Calculated properties

With RPBE//r²SCAN+rVV10, we obtain for the reaction C (second layer) + Si (top layer) → C (top layer) + Si (second layer) (direct exchange between the top two layers; the two bonded atoms swap places directly, with no adatom or vacancy to help) on bare silicon (001) wafer surface, 2×1 reconstructed (2.36 nm² supercell) (remark: not checked against measurements; a bare dimer is flat rather than buckled in some state) an E_rxn of -0.38 eV and a best-site reaction energy to the product, among the sites sampled of -0.51 eV. Calculations on an O atom (bonded to 1 In and 3 Zn; 2.78 Å from the defect) at an O vacancy (charge +2; the missing O was bonded to 4 Zn; nearest metals Zn at 2.0 Å, Zn at 2.4 Å, Zn at 2.4 Å, Zn at 2.5 Å and Zn at 3.2 Å) in amorphous oxide of In and Zn in the atomic ratio 1:5 with LAK on r²SCAN geometries (remark: such values missed their lab check; a learned potential made the glass; includes a lasting rearrangement of the glass) yield a C_Q (e²qQ/h) of ¹⁷O of -2.24 MHz. Calculations on the gas-phase reaction Pb(NEt2)4 → Pb(NHEt)(NEt2)3 + C2H4 with ωB97M-V//PBE0-D3(BJ) (remark: not checked against measurements) yield a single-step enthalpy barrier at 298 K of 245.5 kJ/mol, a single-step barrier height in Gibbs free energy at 298 K and 1 bar of 245 kJ/mol, a single-step barrier height in Gibbs free energy at 500 K and 1 bar of 246 kJ/mol and a single-step barrier height in Gibbs free energy at 700 K and 1 bar of 246 kJ/mol. With r²SCAN+rVV10//rev-vdW-DF2, we obtain for NH2NH on Ru(0001) at an initial Cp coverage of 1.3 nm⁻² (supercell area of 1.59 nm²) (remark: the same calculation in rev-vdW-DF2 missed its lab check on clean surfaces; the clean surface's cell may differ in width) an adsorption energy penalty vs. the clean surface (positive = weaker binding) of 0.25 eV.